| crystal | symmetry | system | functional | ΔE_f [eV] |
|---|---|---|---|---|
| ScRhZn4 | F-43m | neutral Rh-on-Zn antisite, 24-atom cell, from the pure elements | DFT (LDA) | 0.85 |